{"compound": "BiThPaO6", "space_group": "Imm2, No. 44", "method": "r2SCAN", "calculated band-gap energy [eV]": 2.79}
{"compound": "sodium indate (NaInO2)", "space_group": "R-3m, No. 166", "method": "GW (G0W0 from HSE06)", "calculated band-gap energy [eV]": 4.68, "measured": "band gap 3.9 eV (powder)"}
{"compound": "HfNbO4", "space_group": "I4_1md, No. 109", "method": "PBEsol", "calculated band-gap energy [eV]": 0.00}
{"compound": "Hf2CdB3", "space_group": "R-3m", "method": "r2SCAN", "calculated band-gap energy [eV]": 0.00}
{"compound": "Bi2Sb2TeSe5", "space_group": "P2_1/m, No. 11", "method": "HSE06", "calculated band-gap energy [eV]": 1.05}
{"compound": "Mg3Fe13V8O32", "space_group": "C2/m, No. 12", "method": "r2SCANh", "calculated band-gap energy [eV]": 0.91}
{"compound": "Mn2Al2O7", "space_group": "P-1, No. 2", "method": "HSE06", "calculated band-gap energy [eV]": 2.94}
{"compound": "Y2TiN2", "space_group": "P2_1/m, No. 11", "method": "r2SCAN", "calculated band-gap energy [eV]": 0.00}
{"compound": "BiPaS4", "space_group": "Pmc2_1, No. 26", "method": "HSE06 with spin-orbit coupling", "calculated band-gap energy [eV]": 1.05}
{"compound": "AgScMoO5", "space_group": "Pnma, No. 62", "method": "r2SCAN", "calculated band-gap energy [eV]": 1.79}
{"compound": "RbCaScS3", "space_group": "P2_1/m, No. 11", "method": "HSE06", "calculated band-gap energy [eV]": 2.89}
{"compound": "Cd2TeSe", "space_group": "P-4m2, No. 115", "method": "G0W0 with spin-orbit coupling", "calculated band-gap energy [eV]": 1.30}
{"compound": "VCuSi", "space_group": "P-62m, No. 189", "method": "r2SCAN", "calculated band-gap energy [eV]": 0.00}
{"compound": "BeO", "space_group": "Fm-3m", "method": "DD-r2SCANH", "calculated band-gap energy [eV]": 12.17, "measured": "BeO (P63mc): band gap 10.59 eV (ground-state structure, not zinc-blende; at Γ)"}
{"compound": "Hf12Re3Ir49", "space_group": "Fm-3m, No. 225", "method": "r2SCAN", "calculated band-gap energy [eV]": 0.00}
{"compound": "Au2SbI", "space_group": "P-3m1, No. 164", "method": "r2SCAN+rVV10", "calculated band-gap energy [eV]": 0.00}
{"compound": "LaSbAs2", "space_group": "Cm, No. 8", "method": "r2SCAN+rVV10", "calculated band-gap energy [eV]": 0.00}
{"compound": "V2MoO7", "space_group": "P-1, No. 2", "method": "r2SCAN+U+rVV10", "calculated band-gap energy [eV]": 0.99}
{"compound": "L10 MnIr", "space_group": "P4/mmm", "method": "r2SCAN", "calculated band-gap energy [eV]": 0.00}
{"compound": "MnScThO5", "space_group": "Pc, No. 7", "method": "r2SCAN+U", "calculated band-gap energy [eV]": 0.75}
{"compound": "K6MgSi8", "space_group": "Pa-3", "method": "HSE06", "calculated band-gap energy [eV]": 2.59}
{"compound": "Ag2HgZnCl4", "space_group": "I-42m", "method": "GW (G0W0 from HSE06)", "calculated band-gap energy [eV]": 3.87}
{"compound": "YMgScZrO6", "space_group": "R3, No. 146", "method": "HSE06", "calculated band-gap energy [eV]": 6.36}
{"compound": "CuVO2", "space_group": "R-3m, No. 166", "method": "HSE06", "calculated band-gap energy [eV]": 1.76}